tetragonal B1 N3 Sc1 Y1 in I4mm; PBEsol; computed bandgap: 0.00 eV
Br6 Mg2 Sn1, 2D form, strained -1.6% along both in-plane axes; HSE03; computed bandgap: 3.36 eV
2H-tungsten diselenide; optB86b-vdW; computed bandgap: 0.96 eV [expt.: band gap 1.2 eV (layer-type)]
cubic magnesium orthogermanate in Fd-3m, +2% (110) biaxial strain, out-of-plane dimension fixed; HSE06@PBE; computed bandgap: 4.73 eV [expt.: Mg2GeO4 (spinel, Fd-3m): optical gap 5.1 eV (film, spectroscopic ellipsometry)]
orthorhombic HZO in Cmmm; r2SCAN; computed bandgap: 4.27 eV
rhombohedral Co1 O1 Pd1 S1 in R3m, [0001] axis strained uniaxially by +2.4%; AM05; computed bandgap: 0.00 eV
Pt3S2Se4 in Cm; PBE+D3(BJ); computed bandgap: 0.00 eV
Al4ZrC4 in P-3m1, at 16 GPa; LAK; computed bandgap: 0.00 eV
2H-aluminum nitride, [11-20] axis strained uniaxially by -1%; GW (G0W0 from PBE); computed bandgap: 5.58 eV [expt.: unstrained AlN (wurtzite, P63mc): band gap 5.9 eV (300 K)]
paraelectric lithium tantalate; HSE06@PBE; computed bandgap: 5.10 eV [expt.: LiTaO3 (R3c): band gap 4.7 eV]
monoclinic Nb1 S3 Te1 W1 in Pm, (001) biaxial strain, ε = -0.5%; optB88-vdW; computed bandgap: 0.00 eV
trigonal F6 Fe1 K2 Li1 in P-3m1; AM05; computed bandgap: 1.27 eV